Simulation summary

HSE06 predicts that Cs₂HfCl₄Br₂ in C2/m ((100) in-plane biaxial strain of +2%) has a calculated smallest direct gap of 5.009 eV.
PBEsol gives ScAu₅ in P6̄2m an energy of formation of -0.42 eV/atom.
MACE-MPA-0 (machine-learned potential) gives Sn₂Si₇C in R3m (+1.5% (0001) biaxial strain, out-of-plane dimension fixed) an energy relative to the unstrained cell of 4.743 meV/atom and a mean in-plane stress, positive in tension of 2.344 GPa.
LAK gives GaBNP in P3m1 ((0001) in-plane biaxial strain of -2.4%) a volume of 11.6 Å³/atom.